First-principles data

AgInGeTe4 (I-4, no. 82), CB electrons
functional: HSE06 + spin-orbit coupling
S at carrier concentration 1e+18 cm⁻³ and T = 600 K: -577 μV K⁻¹
S at carrier concentration 1e+19 cm⁻³ and T = 600 K: -382 μV K⁻¹
S at carrier concentration 1e+20 cm⁻³ and T = 600 K: -209 μV K⁻¹
S at carrier concentration 1e+21 cm⁻³ and T = 600 K: -86 μV K⁻¹

potassium hexafluoroantimonate(V) (P42/mcm, no. 132), valence-band holes
functional: r2SCAN + spin-orbit coupling
remark: The holes are so heavy that they may hop rather than move in bands, which the calculation assumes
S at carrier concentration 1e+18 cm⁻³ and T = 600 K: 879 μV K⁻¹
S at carrier concentration 1e+19 cm⁻³ and T = 600 K: 681 μV K⁻¹
S at carrier concentration 1e+20 cm⁻³ and T = 600 K: 483 μV K⁻¹
S at carrier concentration 1e+21 cm⁻³ and T = 600 K: 285 μV K⁻¹

gamma-molybdenum monocarbide, CB electrons
functional: HSE06 + spin-orbit coupling
S at carrier concentration 1e+18 cm⁻³ and T = 600 K: 13 μV K⁻¹
S at carrier concentration 1e+19 cm⁻³ and T = 600 K: 13 μV K⁻¹
S at carrier concentration 1e+20 cm⁻³ and T = 600 K: 13 μV K⁻¹
S at carrier concentration 1e+21 cm⁻³ and T = 600 K: 12 μV K⁻¹

BaMgO2 (P3121, no. 152), valence-band holes
functional: r2SCAN + spin-orbit coupling
remark: The holes are so heavy that they may hop rather than move in bands, which the calculation assumes
S at carrier concentration 1e+18 cm⁻³ and T = 600 K: 837 μV K⁻¹
S at carrier concentration 1e+19 cm⁻³ and T = 600 K: 638 μV K⁻¹
S at carrier concentration 1e+20 cm⁻³ and T = 600 K: 440 μV K⁻¹
S at carrier concentration 1e+21 cm⁻³ and T = 600 K: 242 μV K⁻¹